{"formula": "OH-terminated α-cristobalite SiO₂(101) with 4.9 OH nm⁻² as single silanols", "case": "reaction O-Zr(NMe2)3* + H2 → O-ZrH(NMe2)2* + HNMe2 (co-reactant's ligand exchange; following O-H* + Zr(NMe2)4 → O-Zr(NMe2)3* + HNMe2; the grafted Zr is bonded to one O and one OH of the surface), 1.63 nm² cell", "xc": "rev-vdW-DF2//r2SCAN+rVV10", "remark": "not checked against measurements; the starting surface has a lower form", "reactant adsorption energy (negative if bound) [eV]": -0.11, "E(separated products) − E(separated reactants) [eV]": 1.27, "E_rxn at the preferred site among those considered (non-interacting reactants to non-interacting products) [eV]": 1.01, "reaction energy from isolated reactants to adsorbed products (before desorption) [eV]": 0.33, "desorption energy of the gas-phase product [eV]": 0.93}
{"formula": "H-terminated Si(110)", "case": "reaction Si(SiH3)4(g) + H* → Si(SiH3)3* + SiH4(g) (exchange with a surface group; the two bonds swap partners) at a surface Si atom, 1.25 nm² cell", "xc": "HSE06-D3(BJ)//r2SCAN+rVV10", "remark": "not checked against measurements", "reactant adsorption energy (negative if bound) [eV]": -0.53, "E(separated products) − E(separated reactants) [eV]": -0.52}
{"formula": "unpassivated Ge(111)-2×2 surface with germanium adatoms", "case": "reaction SnH4(g) → SnH3* + H* (dissociative adsorption; SnH3 goes to the Ge rest atom and H to the Ge adatom) at an adatom and the nearest rest atom (bare Ge and bare Ge), 1.66 nm² cell", "xc": "rev-vdW-DF2//r2SCAN+rVV10", "remark": "not checked against measurements", "adsorption energy before reaction (negative if bound) [eV]": -0.28, "energy change on going from the separated reactants to the product [eV]": -0.94}